With PBEsol, we obtain for BaSr3F8 [R-3m] (-0.5% biaxial strain in the (0001) plane) an energy relative to the unstrained cell of 0.452 meV/atom and a mean in-plane stress, positive in tension of -0.574 GPa.
With PBE+D3(BJ), we obtain for rhombohedral InCu3O2 [R-3m] (+1.6% biaxial strain in the (0001) plane) a theoretical band gap of 0.00 eV.
Calculations on cubic CoTiF6 [Fm-3m] (on the lattice of CoZrF6) with r2SCAN+rVV10 yield a magnetic moment of 0.38 μB/atom.
With PBE+D3(BJ), we obtain for tetragonal SnCuO2 [P4mm] a formation energy of -0.79 eV/atom.